Computed values

* HgMgS2 (P3m1), [0001] axis strained uniaxially by -1%: GW (G0W0@PBE) calculated minimum vertical band gap 1.408 eV
* MgLa2GeO6 (P4/mmm): MACE-MPA-0 (machine-learned potential) average volume per atom 11.9 A^3/atom
* Ti3Ta2Al11 (P4mm), [100] axis strained uniaxially by +2.4%: PET-OMAD-S (machine-learned potential) total energy per atom referenced to zero strain 3.802 meV/atom, uniaxial stress σ (positive in tension) 3.211 GPa
* CsSrBr3 (Pnma), -1.5% uniaxial strain along [010]: PBEsol average volume per atom 39.3 A^3/atom
* CoAuGa3 (P3m1): MACE-MPA-0 (machine-learned potential) GH 41.31 GPa, aggregate Young's modulus Y (VRH) 110.4 GPa, elastic stiffness c11 154.8 GPa, elastic stiffness c12 79.54 GPa, elastic stiffness c13 87.35 GPa, elastic stiffness c33 205.4 GPa
* Fe2Co3Pt3 (P-4m2): EAM (force field) elastic stiffness c44 88.68 GPa
* NbVNi6 (C2/m): PBEsol shortest Nb–neighbor distance in the first coordination shell 2.547 Å, maximum first-shell Nb–neighbour separation r_max 2.566 Å
* NbSe2F (Amm2): PBEsol lattice parameter along the a axis 4.114 Å, unit-cell parameter b 9.912 Å, lattice parameter c 10.45 Å, mass density 4.206 g/cm^3, mean distance to the closest neighbouring atom 2.231 Å, shortest Se–neighbor distance in the first coordination shell 2.355 Å
* PbZnSSe (R3m): PBEsol mass density 7.293 g/cm^3, mean distance to the closest neighbouring atom 2.660 Å, lattice parameter along the a axis 3.884 Å, lattice parameter c 20.05 Å, Zn-site bond length averaged over the 6 nearest neighbours 2.639 Å
* phosgenite-type Pb2CO3Br2, under an applied pressure of 5 GPa: WC directionally averaged hole effective mass (harmonic mean) 0.713 m_0
* Ba2HfZrO6 (Fm-3m), [110] axis strained uniaxially by +1.5%: PET-OMAD-S+D3(BJ) (machine-learned potential) total energy per atom referenced to zero strain 2.351 meV/atom, uniaxial stress σ (positive in tension) 3.513 GPa
* Ni2HgSe3 (P-3m1): PET-OMat-S (machine-learned potential) elastic stiffness c44 10.44 GPa, νH 0.321, longitudinal wave speed cL in a polycrystal 2.924 km/s, shear sound speed (polycrystalline) 1.501 km/s, Debye temperature from elastic constants 184.9 K